DFT results

Compound  Symmetry  Case  Functional  Remark  Result
a-SiO2 (4.1 OH/nm²)  -  reaction [C8H11O2Si]* + Mo(CO)6 → [C8H11O2Si]Mo(CO)5* + CO at a full inhibitor layer of trimethoxy(phenyl)silane (bound by SiPh(OMe)3 + H* → SiC8H11O2* + CH4O; 2.1 per nm²), surface cell area 1.45 nm², p = 10 Pa  transition-state theory on rev-vdW-DF2//r2SCAN+rVV10  not checked against measurements; one patch of a glass that a learned potential made; the slab has a lower form; with estimated vibrations  log10 of the net rate per site in s⁻¹, ignoring competing reactions (150 °C) -9.3; log10 of the net rate per site in s⁻¹, ignoring competing reactions (250 °C) -7.4; log10 of the net rate per site in s⁻¹, ignoring competing reactions (350 °C) -6.1
bare amorphous InGaZnO4  -  reacted ZnEt2 (split into C2H5Zn (on O) and C2H5 (on In)), coverage 0.86 per nm²  r2SCAN on r2SCAN+rVV10 geometries  one small patch, and a learned potential made the glass; other products may be lower  shift of the vacuum level by the adsorbate (relative to the adsorbate-free surface) -0.61 eV
CuAu-type In0.5Ga0.5As  -  antimony–vacancy pair moving on the arsenic sublattice, an ordered alloy, path: the lowest for long-range travel, charge +1  HSE06  a rival form or path lies close; not checked against measurements  lowest principal value of the saddle's elastic dipole less the ground state's orientation average (positive if it expands the crystal) -5.3 eV; middle principal value of the saddle's elastic dipole less the ground state's orientation average (positive if it expands the crystal) 2.4 eV; highest principal value of the saddle's elastic dipole less the ground state's orientation average (positive if it expands the crystal) 5.6 eV
BH adsorbed on Mo(110) precovered with 8.9 Cl per nm²  -  1.12 nm² cell  optB88-vdW//rev-vdW-DF2  the same calculation in rev-vdW-DF2 missed its lab check on clean surfaces  formation energy (against BH3(g) and H2(g)) -0.83 eV; change in adsorption energy from the clean surface (positive if weaker) 0.68 eV
wurtzite GaN with Sc on 33.3% of the cation sites, with the dopants filling adjacent basal planes in turn  -  stress-free, Ga32Sc16N48 cell, single domain  HSE06  not checked against measurements  elastic constant C11 298 GPa; elastic constant C12 123 GPa; elastic constant C13 113 GPa; elastic constant C33 291 GPa; elastic constant C44 64 GPa
substitutional I on the S site in freestanding 2H-WS2 monolayer  -  -  rev-vdW-DF2  a further charge may be stable  most stable charge with Fermi level in mid gap 1 e
adsorbate-free AlN(10-10)  -  etch step Br2(g) → Br (on 1 Al and 1 N) + Br (on 1 Al) (Br2 breaking its Br-Br bond), lateral cell size: 0.93 nm²  r2SCAN+rVV10  so low a frequency is only rough  lower bound on the transition state's imaginary frequency 67 cm-1
bare Si(001) slab with the (2×1) reconstruction  -  band of the Si-H stretch of SiH3 bonded to Sn (one mode per cell) at the reacting site after the step SiH4(g) → SiH3* + H* (at the two atoms of one dimer (bare Si and bare Sn)), slab model with a cell area of 2.4 nm²  r2SCAN+rVV10  the product may have lower forms  harmonic wavenumber 2221 cm-1; anharmonic wavenumber (Morse estimate) 2144 cm-1; harmonic wavenumber with D in place of H 1603 cm-1
fcc Ir  Fm-3m  Nb on Ir's site next to a vacancy of Ir, in the lowest form on its migration path  RPBE  a rival form or path lies close; the same calculation in PBEsol missed its lab check  lowest principal value of the elastic dipole (positive if it expands the crystal) -8.1 eV; middle principal value of the elastic dipole (positive if it expands the crystal) -4.5 eV; highest principal value of the elastic dipole (positive if it expands the crystal) -4.0 eV
substitutional nitrogen impurity (N_O) in amorphous In-Ga-Zn-O of composition In:Ga:Zn = 2:1:3  -  four-coordinate oxygen site, bonds of 2.05, 2.28 and 2.29 Å to In and 2.16 Å to Zn before the defect is introduced  HISS  a learned potential made the glass; not checked against measurements, and a related check on crystals missed; one site in one model  reaction energy of filling the O vacancy (negative if favourable) (from ½N2, charge 0 when empty and -1 when filled, Fermi level at the conduction band minimum) 0.50 eV; reaction energy of filling the O vacancy (negative if favourable) (from ½N2, charge +2 when empty and -1 when filled, Fermi level at the conduction band minimum) 0.56 eV
amorphous Al2O3 with 7.2 OH per nm²  -  reaction O-[C2H5]* + MoO2Cl2 → O-MoOCl2(O[C2H5])* at a full inhibitor layer of iodoethane (bound by EtI + H* → C2H5* + HI; 4.5 per nm²), less one molecule per cell,, 1.11 nm² cell, gas at 10 Pa  transition-state theory on rev-vdW-DF2//r2SCAN+rVV10  not checked against measurements; one patch of a glass that a learned potential made; the slab has a lower form; with estimated vibrations  log10 of the rate constant of the reaction from the adsorbed state in s⁻¹ (400 °C) -5.3
gas-phase reaction SnMe3(NSi2H6) → SnMe3 + NSi2H6  -  NSi2H6: disilylamido  PBE0-D3(BJ)  not checked against measurements  bond dissociation enthalpy at 298 K 354.8 kJ/mol; reaction entropy at 298 K and 1 bar 187 J/(mol K)
CH2(ads) → CH(ads) + H(ads) on Si-terminated NiSi2(111)  -  -  optB88-vdW//rev-vdW-DF2  the same calculation in rev-vdW-DF2 missed its lab check  activation barrier from the adsorbed reactant 1.55 eV
a shorted capacitor of wurtzite AlN (0001) between Ta(111) electrodes  -  8 cation planes thick, bcc Ta strained to fit the film, abrupt single-domain model  PBEsol with a finer k-mesh on r2SCAN+rVV10 geometries  the same calculation in r2SCAN+rVV10 missed its lab check; an electrode reconstructed; includes any change in the interface's bonding  change in the electron barrier on polarization switching (pointing away from the electrode minus toward it) -0.08 eV
SiF3N(CH3)2(ads) → SiF2N(CH3)2(ads) + F(ads) on Si-terminated CoSi2(111)  -  -  rev-vdW-DF2  the saddle is mainly another motion than the bond's breaking  Si-F distance in the transition state (breaking bond) 1.62 Å; magnitude of the transition state's imaginary frequency (rigid slab) 78 cm-1; net Bader charge on the adsorbate in the transition state -0.43 e; zero-point correction to the forward barrier 0.00 eV
gaseous PtH  -  name: platinum monohydride  ωB97M-V//ωB97X-D3(BJ)  not checked against measurements; unsure, as CCSD(T) disagrees; includes a large, rough spin-orbit shift  vertical electron affinity 1.09 eV; adiabatic electron affinity 1.09 eV; anion vertical detachment energy 1.09 eV
HfSiO4  I41/amd  C on Si's site  DD-RSH-CAM  this charge state isn't settled  distance from the C atom to its nearest neighbour, O (charge +2) 1.24 Å; displacement of the C atom from the lattice site (charge +2) 0.52 Å; distance from the C atom to its nearest neighbour, O (charge +1) 1.27 Å; displacement of the C atom from the lattice site (charge +1) 0.61 Å; distance from the C atom to its nearest neighbour, O (charge 0) 1.40 Å; displacement of the C atom from the lattice site (charge 0) 0.00 Å
polar Pca2₁ phase of HfO2 with 6.25 cat.% La and compensating vacancies on 1.56% of O sites  -  film orientation (001), biaxial strain -3%, alloy model: one Hf30La2O63 SQS, domain state: single, tensor axes: 1 = long axis, 3 = P direction from the fluorite reference  PBEsol  not checked against measurements  elastic constant C11 421 GPa; elastic constant C22 354 GPa; elastic constant C33 393 GPa; elastic constant C23 157 GPa; elastic constant C13 154 GPa; elastic constant C12 188 GPa
gaseous RuF5  -  -  ωB97M-V//ωB97X-D3(BJ)  -  ground-state spin multiplicity 4
reaction InH(NH2)2(g) + e⁻ → InH(NH2)⁻(g) + NH2(g)  -  -  B2GP-PLYP-D3(BJ)//ωB97X-D3(BJ)  not checked against measurements; a structure keeps a stray imaginary mode  thermochemical threshold energy at 0 K 1.64 eV
the reaction CH3CH(CH3)NH2* → CH3C(CH3)NH2* + H* on Rh(111)  -  -  rev-vdW-DF2  -  C-H distance in the transition state (breaking bond) 1.47 Å; magnitude of the transition state's imaginary frequency (rigid slab) 797 cm-1; net Bader charge on the adsorbate in the transition state 0.18 e; zero-point correction to the forward barrier -0.16 eV
the reaction SiHCl3* → SiCl3* + H* on Mo/Si-terminated tetragonal MoSi2(110)  -  -  harmonic transition-state theory on rev-vdW-DF2  this method missed its lab check on barriers; the saddle is mainly another motion than the bond's breaking  log10 of the forward rate constant in s⁻¹ (200 °C) 10.7; log10 of the forward rate constant in s⁻¹ (300 °C) 11.0; log10 of the forward rate constant in s⁻¹ (400 °C) 11.1; log10 of the backward rate constant in s⁻¹ (300 °C, per site at unit coverages) 10.3; log10 of the reaction probability per collision from the gas (300 °C) 0.0
production of NH2⁻ plus W(NH2)2 by dissociative attachment of a free electron to vapor-phase W(NH2)3  -  -  B2GP-PLYP-D3(BJ)//ωB97X-D3(BJ)  not checked against measurements; a ground state's spin is unsure  thermochemical threshold energy at 0 K 3.55 eV
gas-phase dissociation ZnEt2(NH3) → ZnEt2 + NH3  -  -  r2SCAN-D4//ωB97X-D3(BJ)  not checked against measurements  bond dissociation energy at 0 K 0.34 eV
bare TiN(100)  -  bis(cyclopentadienyl)ruthenium adsorbed on a full inhibitor layer of ethanol (bound by EtOH → C2H5O* + ½ H2; 6.7 per nm²), 1.78 nm² cell  transition-state theory on optB88-vdW//r2SCAN+rVV10  not checked against measurements; with estimated vibrations  Arrhenius activation energy of molecular desorption (250 °C) 0.50 eV; log10 of the rate constant of molecular desorption in s⁻¹ (150 °C) 10.3; log10 of the rate constant of molecular desorption in s⁻¹ (250 °C) 11.5; log10 of the rate constant of molecular desorption in s⁻¹ (350 °C) 12.2
bare W(110) surface  -  reaction Hf(NEtMe)4 → C12H31HfN4* + H* (by C-H scission; Hf(NEtMe)4 = tetrakis(ethylmethylamido)hafnium), 1.13 nm² periodic slab model  rev-vdW-DF2//r2SCAN+rVV10  r2SCAN+rVV10 missed its lab check on barriers; crowded by its periodic images  activation barrier (from the adsorbed state) 0.41 eV; transition-state energy (relative to the separated reactants) -2.83 eV
an O vacancy with added N near the interface of amorphous Al2O3 on amorphous InGaZn4O7  -  6.4 Å into the amorphous InGaZn4O7 from interface 1  HSE06  one site in one model; not checked against measurements  binding energy (positive if bound) relative to a free N atom (charge 0 before and after) 3.31 eV; binding energy (positive if bound) relative to a free N atom (Fermi level at the CBM of amorphous InGaZn4O7) 4.86 eV
gas-phase reaction Al(N(CH3)2)I2 → Al(N(CH3)2)I + I  -  -  RPBE//PBE0-D3(BJ)  not checked against measurements  reaction enthalpy at 298 K 295.1 kJ/mol
polar Pca2₁ phase of HfO2 with 12.5 cat.% Y and 12.5 cat.% Ta  -  zero stress, one Hf24Y4Ta4O64 SQS supercell, coherent switching, oxygen moving across the cation planes, Pbcm pathway  HSE06 on r2SCAN+rVV10 geometries  -  calculated band gap (at the transition state) 5.10 eV
interstitial Bi solute atom in hydrogenated amorphous silicon carbonitride SiCN:H (39% H)  -  Fermi level at the middle of the band gap  DD-PBE0 on r2SCAN geometries  not checked against measurements; the glass is a bond-switching model  most stable charge state 0.00 e
CaF2  Fm-3m  interstitial W  r2SCAN with HSE06 band edges  a lower state may be missing; spin-orbit coupling matters here, and is left out; less sure for a partly filled d or f shell; the host's gap may be too narrow  transition level above valence band (+1/0) 7.47 eV; transition level below conduction band (+1/0) 1.97 eV
bare rutile SnO2(110)  -  ordered monolayer of the phosphonic acid C18H39O3P (R-PO(OH)2 → RPO3H* + H*, R = octadecyl, H* on a surface anion), 2.33 molecules/nm², 1 per cell  r2SCAN+rVV10 on rev-vdW-DF2 geometries  this kind of calculation missed its lab check; sensitive to the slab's thickness; such changes were mostly too negative; protons moved, so the layer isn't quite the equation's product  change in work function on coating (the step in the vacuum level, with no band bending) -1.24 eV